According to r2SCAN ΔSCF on HSE06 geometries, a Si atom (bonded to 4 C at 1.88 to 1.97 Å; bonded to the added C; 0.7 Å into the 4H-SiC from the interface at the Si face (0001) of 4H-SiC) at interstitial C (charge 0; 1.0 Å into the amorphous SiO2 from the interface at the Si face (0001) of 4H-SiC) in a stack of SiO₂/4H-SiC (polar faces) (remark: atoms' shifts narrowly missed their lab check; one small model of the interface; a bond of the stack has broken; the frozen core made Si's shifts 12% too large in test molecules) has a ΔE_B(Si 2p) relative to the mean E_B inside the 4H-SiC without the defect of 0.17 eV.
According to HSE06 ΔSCF, a Si atom (bonded to 4 Si at 2.35 to 2.36 Å; 8.8 Å into the Si from the interface) in a stack of SiO₂ on (001)-oriented Si (remark: atoms' shifts narrowly missed their lab check; one small model of the interface; the frozen core made Si's shifts 12% too large in test molecules) has a Si 2p core-electron binding energy shift (ΔCEBE), with the average inside the silicon set to zero of 0.00 eV.
According to r2SCAN ΔSCF on HSE06 geometries, a Si atom (bonded to 1 O at 1.72 Å and 2 Si at 2.44 Å; 0.0 Å from the defect's centre; at the Si/SiO2 interface at the channel's upper face) at a Si dangling bond (backed by two Si and one O) (charge -1; at the Si/SiO2 interface at the channel's upper face) in a stack of HfO2/nitrided SiO2 on Si(001) (remark: atoms' shifts narrowly missed their lab check; one small model of the interface; the frozen core made Si's shifts 12% too large in test molecules) has a defect-induced shift in the Si 2p binding energy of the same atom of -1.58 eV.
According to r2SCAN ΔSCF, the W interstitial in Si (charge 0, atom: Si with 4 Si at 2.33 to 2.40 Å and 1 W at 2.43 Å, 2.4 Å from the defect) (remark: such values missed their lab check; one k-point can split like atoms by about 0.3 eV; the frozen core may make Si's shifts 10 to 20% too large) has a Si 2p binding energy shift with respect to the pristine bulk of 0.32 eV, an initial-state contribution to the Si 2p core-level shift relative to the perfect crystal of 0.43 eV and a final-state term of the Si 2p CLS (referenced to the defect-free bulk) of -0.11 eV.